Calculated properties

1. Pd3Cu2Sn intermetallic (space group Cmmm): DFT-r2SCAN plasma frequency 5.14 eV, rms Fermi velocity 6.84 ×10⁵ m/s, resistivity times mean free path 13.5 ×10⁻¹⁶ Ω m², lowest plasma frequency 4.63 eV, highest plasma frequency 5.69 eV, resistivity times mean free path along best axis 10.7 ×10⁻¹⁶ Ω m²